Simulation summary

[PET-OMAD-S (machine-learned potential)] CdHgZn2P2BrCl (Cm): formation energy from the elements = -0.40 eV atom⁻¹
[PET-MAD-S 1.6 (machine-learned potential)] ScTaC2 (R-3m): Voigt–Reuss–Hill shear modulus = 168.0 GPa, Young's modulus E in the Hill approximation = 401.5 GPa, elastic tensor component C11 = 439.2 GPa, elastic tensor component C12 = 104.3 GPa, elastic tensor component C13 = 112.7 GPa, elastic tensor component C33 = 436.8 GPa
[GGA-PBEsol] VIr3 (I4/mmm), (100) surface, 9.5 Å thick layer: surface energy = 3.48 J m⁻²
[optB88-vdW] rutile MoO2, (100) surface, 4.7 Å thick layer (remark: doubtful: the cells may be in different spin or electronic states, so their differences needn't come from the stated change): total magnetic moment per atom = 0.36 μ_B/atom
[GGA-PBE] InGaPAs (Pm), (010) surface, 18.3 Å thick layer: EA = 3.90 eV
[TPSS] SnGe2Te3 (Cm), (010) surface, 6.5 Å thick layer: calculated E_g^dir = 0.719 eV
[EAM (force field)] Fe3CoPdNi (Amm2): Voigt–Reuss–Hill shear modulus = 44.89 GPa, Young's modulus E in the Hill approximation = 122.1 GPa, Poisson's ratio (Voigt–Reuss–Hill average) = 0.360, speed of sound (longitudinal, polycrystalline) = 4.795 km s⁻¹, shear sound speed (polycrystalline) = 2.241 km s⁻¹, elastic-constant Debye temperature T_D = 327.0 K
[HSE] FeC2N2Te2 (C2/m), two-dimensional structure, 1L: calculated VBM–CBM gap = 2.33 eV
[optB86b-vdW] hexagonal diamond Si, neutral hydrogen interstitial, relative to the pure elements, supercell of 36 atoms (remark: doubtful: it includes the strain energy of another functional's geometry): E_form = 1.60 eV
[PBE+D3(BJ)] SnSSe (P3m1), neutral S vacancy (site 2 of 4), 36-atom cell: mean outward NN displacement Δr around the defect = 0.058 Å, largest host-atom relaxation distance = 0.630 Å
[HSE06@PBE] Sn2S3Se (Cm): calculated VBM–CBM gap = 1.81 eV
[r²SCAN] NbWAlC (P-6m2): average DOS within approximately ±0.4 eV of the Fermi level = 0.429 states/eV per atom